DFT results

| Compound | System | Theory | Remark | Shift on doping of the fourth-lowest level into which the conduction band edge splits [eV] | Spectral weight of the fourth-lowest level into which the conduction band edge splits [%] | Shift on doping of the fifth-lowest level into which the conduction band edge splits [eV] | Spectral weight of the fifth-lowest level into which the conduction band edge splits [%] |
|---|---|---|---|---|---|---|---|
| 2H-phase WS2 (P63/mmc) with 4.17% Os-for-W substitution (dopant concentration 7.7×10²⁰ cm⁻³) | bulk, neutral dopants in a periodic supercell, pristine r2SCAN+rVV10 lattice constants, C2v site symmetry, SOC neglected | TASK on r2SCAN+rVV10 geometries | not checked against measurements | 0.029 | 20 | 0.267 | 10 |